First-principles data

[r2SCAN+U] Ba3GaO3(BO3) (No. 4), spin-paired calculation: average volume per atom = 16.5 Å³/atom
[r²SCAN] Ti2Fe4GaAs (No. 123): average volume per atom = 11.8 Å³/atom
[r²SCAN] NaPrPtSn (No. 216): average volume per atom = 21.6 Å³/atom
[r²SCAN] NbW3 (No. 225), spin-paired calculation: average volume per atom = 16.3 Å³/atom